First-principles data

| formula | symmetry | case | method | remark | result |
|---|---|---|---|---|---|
| orthorhombic BiCu2In | No. 59 | - | SevenNet-0 (machine-learned potential) | - | volume 21 Å³ per atom |
| cubic Pb4Mn | No. 229 | - | HSE06 | - | formation energy 0.2 eV per atom |
| Cd2SbAsS4Br2 | Cm | - | LDA | doubtful: the cell and its end members may not have kept one structure | energy of mixing from CdAsS2Br and CdSbS2Br in the C2/m structure 3.168 meV/atom |
| Ga3NP2 | Imm2 | +1.6% biaxial strain in the (001) plane | HSE06 | - | calculated band gap 1.2 eV |
| tetragonal SnAg2LaGe | No. 107 | - | PET-OMat-S (machine-learned potential) | - | volume 23 Å³ per atom |
| monoclinic SrGeP2O8 | No. 12 | -0.5% uniaxial strain along [010] | LDA | - | calculated smallest direct gap 4.325 eV |
| cubic SnCdNaK | No. 216 | - | PET-OMat-S (machine-learned potential) | - | volume 28 Å³ per atom |
| Al3GaPSb3 | Amm2 | - | rev-vdW-DF2 | doubtful: it includes the strain energy of another functional's geometry | formation energy -0.2 eV per atom |
| monoclinic Rb2GeCl2Br4 | No. 12 | - | PBEsol | - | electron effective mass 0.38 electron masses |
| wurtzite MgTe | No. 186 | +3% shear strain between [11-20] and [0001] | r2SCAN | - | lowest optical phonon at the zone centre (negative if imaginary) 41.92 cm⁻¹; mean lattice thermal conductivity at 300 K 15.59 W/(m K); lattice thermal conductivity across the c axis at 300 K 14.88 W/(m K); lattice thermal conductivity along the c axis at 300 K 17.02 W/(m K); mean lattice thermal conductivity at 300 K with a single isotope of each element 16.50 W/(m K) |
| tetragonal Na2KCsTe2 | No. 99 | +2.4% biaxial strain in the (110) plane, other dimensions held | r2SCAN | without LO-TO splitting | highest zone-center phonon 171 cm⁻¹ |
| cubic AgCo7 | No. 225 | - | r2SCAN | - | lowest optical phonon at the zone centre (negative if imaginary) 92.58 cm⁻¹ |